compound & space group & functional & result \\
\hline
Cs2Sn3Se7 & C2/c & r2SCAN+rVV10 & Cs 5p orbital occupancy per atom 6.0; occupied Cs 5p band center relative to the valence band maximum -7.94 eV; Sn 5s orbital occupancy per atom 1.2; occupied Sn 5s band center relative to the valence band maximum -7.41 eV; Sn 5p orbital occupancy per atom 2.1; Se 4p orbital occupancy per atom 4.6 \\
K3Ag2MnCl9 & P-3m1 & r2SCAN+U+rVV10 & K 3p orbital occupancy per atom 6.0; potassium 3p band centre (filled states only, Fermi level at zero) -12.81 eV; Ag 4d orbital occupancy per atom 9.6; silver 4d band centre (filled states only, Fermi level at zero) -3.45 eV; Mn 3d orbital occupancy per atom 5.1; manganese 3d band centre (filled states only, Fermi level at zero) -3.73 eV \\
Y2In3Si & Pmm2 & DFT-r2SCAN & Si 3p orbital occupancy per atom 3.0; silicon 3p band centre (filled states only, Fermi level at zero) -3.21 eV \\
SrMn2O6 & P-31m & r2SCAN+U & Mn 3d orbital occupancy per atom 4.7; manganese 3d band centre (filled states only, Fermi level at zero) -4.15 eV; O 2p orbital occupancy per atom 4.8; oxygen 2p band centre (filled states only, Fermi level at zero) -2.68 eV \\
TiCuZnSn & Pmmm & DFT-r2SCAN & Sn 5s orbital occupancy per atom 1.5; tin 5s band centre (filled states only, Fermi level at zero) -8.23 eV; Sn 5p orbital occupancy per atom 3.4; tin 5p band centre (filled states only, Fermi level at zero) -3.72 eV \\
BaCu3Zn9 & C2/m & DFT-r2SCAN & Ba 5p orbital occupancy per atom 6.0; barium 5p band centre (filled states only, Fermi level at zero) -13.13 eV; Cu 3d orbital occupancy per atom 9.8; copper 3d band centre (filled states only, Fermi level at zero) -3.22 eV; Zn 3d orbital occupancy per atom 10; zinc 3d band centre (filled states only, Fermi level at zero) -7.57 eV \\
C17H20ClN & P21 & r2SCAN+rVV10 & Cl 3p orbital occupancy per atom 5.2; occupied Cl 3p band center relative to the valence band maximum -2.95 eV \\
Ti10CoSb5 & I422 & DFT-r2SCAN & Sb 5p orbital occupancy per atom 3.8; antimony 5p band centre (filled states only, Fermi level at zero) -3.89 eV \\
Zr2TiAs2 & P4/mbm & DFT-r2SCAN & Zr 4d orbital occupancy per atom 3.3; zirconium 4d band centre (filled states only, Fermi level at zero) -2.70 eV; Ti 3d orbital occupancy per atom 2.9; titanium 3d band centre (filled states only, Fermi level at zero) -1.60 eV; As 4s orbital occupancy per atom 1.5; arsenic 4s band centre (filled states only, Fermi level at zero) -12.26 eV \\
BaPtAuAs2 & P4/nmm & DFT-r2SCAN & Ba 5p orbital occupancy per atom 6.0; barium 5p band centre (filled states only, Fermi level at zero) -13.29 eV; Pt 5d orbital occupancy per atom 9.0; platinum 5d band centre (filled states only, Fermi level at zero) -3.70 eV; Au 5d orbital occupancy per atom 9.7; gold 5d band centre (filled states only, Fermi level at zero) -4.43 eV \\
Ca3Ag4Al7 & C2/m & DFT-r2SCAN & Ag 4d orbital occupancy per atom 9.8; silver 4d band centre (filled states only, Fermi level at zero) -5.78 eV; Al 3p orbital occupancy per atom 2.6; aluminum 3p band centre (filled states only, Fermi level at zero) -2.97 eV \\
ThTl2Po3 & C2/m & r2SCAN+rVV10 & Th 6d orbital occupancy per atom 2.4; occupied Th 6d band center relative to the valence band maximum -2.41 eV; Th 5f orbital occupancy per atom 0.5; occupied Th 5f band center relative to the valence band maximum -1.14 eV; Tl 6s orbital occupancy per atom 1.9; occupied Tl 6s band center relative to the valence band maximum -5.02 eV \\
La2PtSn4 & Amm2 & DFT-r2SCAN & La 5d orbital occupancy per atom 2.1; lanthanum 5d band centre (filled states only, Fermi level at zero) -2.14 eV; La 4f orbital occupancy per atom 0.2; lanthanum 4f band centre (filled states only, Fermi level at zero) -1.39 eV; Pt 5d orbital occupancy per atom 9.0; platinum 5d band centre (filled states only, Fermi level at zero) -3.65 eV \\
ScNi4P2 & P42/mnm & DFT-r2SCAN & Sc 3d orbital occupancy per atom 2.0; scandium 3d band centre (filled states only, Fermi level at zero) -2.89 eV; Ni 3d orbital occupancy per atom 8.8; nickel 3d band centre (filled states only, Fermi level at zero) -2.34 eV; P 3p orbital occupancy per atom 3.9; phosphorus 3p band centre (filled states only, Fermi level at zero) -5.34 eV \\
K2La2US6 & C2/m & r2SCAN+rVV10 & K 3p orbital occupancy per atom 6.0; occupied K 3p band center relative to the valence band maximum -13.85 eV; La 5d orbital occupancy per atom 1.7; La 4f orbital occupancy per atom 0.2; occupied La 4f band center relative to the valence band maximum -2.01 eV; U 6d orbital occupancy per atom 2.3 \\
C8H20Cl4MoO2 & P21/c & r2SCAN+rVV10 & Mo 4d orbital occupancy per atom 4.1; occupied Mo 4d band center relative to the valence band maximum -3.03 eV; H 1s orbital occupancy per atom 0.7; occupied H 1s band center relative to the valence band maximum -5.49 eV; C 2p orbital occupancy per atom 3.0; occupied C 2p band center relative to the valence band maximum -5.42 eV \\